Computed values

DFT-PBEsol predicts that strontium sulfide (SrS₂) (space group I4/mcm) (at 1.5 GPa) has a lowest zone-center optical phonon frequency (negative if imaginary) of 46.41 1/cm, an average lattice thermal conductivity at 300 K of 5.043 W/(m K), a κ_lat ⊥ c at 300 K of 5.058 W/(m K), a phonon thermal conductivity along the c-axis at 300 K of 5.013 W/(m K) and a mean phonon thermal conductivity κph at 300 K, excluding phonon-isotope scattering of 5.071 W/(m K). SevenNet-0 (machine-learned potential) gives CrB-type CaSi a lowest zone-center optical phonon frequency (negative if imaginary) of 117.3 1/cm.